β-Co2As2O7 was studied in spin-polarised G₀W₀@HSE06, where its separation between the conduction band edge and the lowest unoccupied d level in G₀W₀ starting from HSE06 equals 1.54 eV.

Within r2SCAN, YHfGe2N5 [P-1] is found to have a ρ_calc of 6.92 g/cm3, a decomposition energy ΔE_d (compound minus competing phases) of 7 meV atom⁻¹ and a cohesion energy of 5.69 eV/atom.

Within r²SCAN+U, Ba2NiSeO6 [R-3m] is found to have an atomic volume of 13.1 Å^3/atom.

Within r2SCAN, NbGe3 [P2221] is found to have an atomic volume of 18.0 Å^3/atom.